Computed values

Crystal  Space group  Theory  Remark  Result
hexagonal Mg$_4$RuIrGe$_2$  P$\bar{6}$m2  DFT-r2SCAN  -  shear modulus μ 56.1 GPa; E 143 GPa; Poisson ratio (ν) 0.27; volumetric mass density 6.40 g cm⁻³; hydrostatic bulk modulus 95.3 GPa; universal elastic anisotropy (A$_U$) 0.33
Cu4ScSe4  I-42m  DFT-r2SCAN  -  elastic constant C$_{11}$ 99.0 GPa; elastic constant C$_{12}$ 46.9 GPa; elastic constant C$_{13}$ 53.7 GPa; elastic constant C$_{33}$ 102 GPa; elastic constant C$_{44}$ 31.7 GPa; elastic constant C$_{66}$ 37.3 GPa
Cs2CeI4Br2  #12  r2SCAN+rVV10  -  density of states effective mass for electrons 34 mₑ; conduction-band effective DOS at 300 K 4.9e+21 per cm³; energy difference between the first and second conduction bands 0.16 eV; hole effective mass 1.1 mₑ; m*$_{DOS}$,h 2.0 mₑ; effective density of states in the valence band at 300 K 7e+19 per cm³
tetragonal Ba$_2$Cu$_2$CoO$_2$S$_2$  I4/mmm  DFT-HSE06  -  calculated band-gap energy 2.36 eV
tetragonal Y$_4$GaS$_3$  I4/mmm  DFT-r2SCAN  metallic, and in good metals electrons carry most of the heat  B/G 1.51; P-wave velocity V$_P$ 5.72 km s⁻¹; shear wave velocity 3.39 km s⁻¹; average sound speed v$_{avg}$ 3.75 km s⁻¹; T$_{Debye}$ 397 K; minimum lattice thermal conductivity κ$_{min}$ 0.88 W/m-K
triclinic H$_9$Si$_3$N  P$\bar{1}$  r2SCAN+rVV10  -  elastic constant C$_{11}$ 22.3 GPa; elastic constant C$_{12}$ 6.1 GPa; elastic constant C$_{13}$ -0.5 GPa; elastic constant C$_{22}$ 20.7 GPa; elastic constant C$_{23}$ 1.3 GPa; elastic constant C$_{33}$ 15.7 GPa
monoclinic La$_8$Zn$_2$Al  C2/m  DFT-r2SCAN  -  number of electrons in occupied 5d states per La atom 2.4; mean energy of the filled lanthanum 5d states measured from the Fermi level -1.07 eV; number of electrons in occupied 4f states per La atom 0.1; mean energy of the filled lanthanum 4f states measured from the Fermi level -0.71 eV; number of electrons in occupied 3d states per Zn atom 9.9; mean energy of the filled zinc 3d states measured from the Fermi level -7.16 eV
monoclinic SrLaPdGe$_2$  C2/m  DFT-r2SCAN  -  calculated band-gap energy 0.00 eV
monoclinic CaZnIrO$_5$  C2/c  DFT-r2SCAN  -  average Bader volume per Ca atom 12.3 Å^3; average Bader volume per Zn atom 10.3 Å^3; average Bader volume per Ir atom 10.6 Å^3; average Bader volume per O atom 13.1 Å^3
hexagonal Zr$_5$RhSb$_3$  P6$_3$/mcm  DFT-r2SCAN  -  shortest Zr–Rh bond length 2.70 Å; minimum Zr–Zr interatomic distance 2.92 Å; shortest Zr–Sb bond length 2.98 Å
monoclinic La$_3$PdC  C2/m  DFT-r2SCAN  -  plasma energy 1.92 eV; root-mean-square Fermi velocity 2.15 ×10⁵ m/s; ρ$_{0λ}$ product 31.1 ×10⁻¹⁶ Ω m²; smallest intraband plasma frequency 1.74 eV; largest principal plasma frequency 2.08 eV; best-axis ρλ 26.5 ×10⁻¹⁶ Ω m²
TiMoB  Cmcm  DFT-r2SCAN  -  elastic constant C$_{44}$ 98.5 GPa; elastic constant C$_{55}$ 145 GPa; elastic constant C$_{66}$ 96.5 GPa
tetragonal La$_2$MoO$_6$  I$\bar{4}$2m  DFT-r2SCAN  elastically unstable  elastic constant C$_{11}$ 126 GPa; elastic constant C$_{12}$ 84.0 GPa; elastic constant C$_{13}$ 92.5 GPa; elastic constant C$_{33}$ 177 GPa; elastic constant C$_{44}$ -28.5 GPa; elastic constant C$_{66}$ 50.0 GPa
monoclinic CuRuTaO$_6$  Pc  r2SCAN+U  -  average Bader charge of Cu 1.33 e; average Bader charge of Ru 2.19 e; average Bader charge of Ta 3.03 e; average Bader charge of O -1.09 e
orthorhombic BaEuAg$_2$  Pmn2$_1$  DFT-r2SCAN  -  minimum Ag–Ag interatomic distance 2.93 Å; shortest Eu–Ag bond length 3.20 Å; shortest Ba–Ag bond length 3.44 Å
triclinic LiAl(IO$_3$)$_4$  P$\bar{1}$  r2SCAN+rVV10  -  E_above_hull 0.0 meV atom⁻¹; cohesive energy of the solid 3.49 eV per atom; volumetric mass density 4.97 g cm⁻³; formation energy per atom including spin-orbit coupling -0.955 eV per atom
tetragonal CaNi$_4$Si$_2$  P4$_2$/mnm  DFT-r2SCAN  -  average volume per atom 13.2 A^3/atom
tetragonal Mn$_2$N  P4$_2$/mnm  DFT-r2SCAN  -  unscreened Drude ħω_p 2.23 eV; minimum unscreened plasma energy over polarizations 1.86 eV; lowest-energy plasmon 10.25 eV; solar absorptance α$_s$ (opaque) 54 %; visible light transmittance of a 10 nm film 29 %; width of the hyperbolic frequency range 0.00 eV
tetragonal SrAgAu$_2$Ga  I$\bar{4}$m2  DFT-r2SCAN  -  shear modulus μ 10.2 GPa; E 29.3 GPa; Poisson ratio (ν) 0.43; volumetric mass density 9.79 g cm⁻³; hydrostatic bulk modulus 71.3 GPa; universal elastic anisotropy (A$_U$) 0.68
cubic MoGa$_4$  Im$\bar{3}$m  DFT-r2SCAN  -  average volume per atom 19.9 A^3/atom
orthorhombic CsCdInF$_6$  Imma  DFT-r2SCAN  -  number of electrons in occupied 5p states per In atom 0.5; mean energy of the filled indium 5p states measured from the valence band edge -3.40 eV; number of electrons in occupied 2p states per F atom 5.7; mean energy of the filled fluorine 2p states measured from the valence band edge -2.18 eV
tetragonal Ti$_2$RhPt$_9$  P4/mmm  DFT-r2SCAN  -  principal component of the electric field gradient at the titanium site -0.56 ×10²¹ V/m²; Ti-site field-gradient asymmetry parameter 0.15; absolute value of eQV_zz/h at the titanium nucleus 3.37 MHz; Ti NQR frequency ν$_{NQR}$ (highest line) 0.721 MHz; principal component of the electric field gradient at the rhodium site -1.63 ×10²¹ V/m²; Rh-site field-gradient asymmetry parameter 0.39
tetragonal La$_2$CoIr$_3$Si$_4$  P$\bar{4}$m2  DFT-r2SCAN  -  shortest Co–Si bond length 2.37 Å; shortest Ir–Si bond length 2.37 Å; shortest La–Si bond length 3.21 Å
tetragonal AgCu$_2$SbTe$_4$  I$\bar{4}$2m  r2SCAN+rVV10  -  shear modulus μ 17.8 GPa; E 47.9 GPa; Poisson ratio (ν) 0.35; volumetric mass density 6.20 g cm⁻³; hydrostatic bulk modulus 53.0 GPa; universal elastic anisotropy (A$_U$) 0.86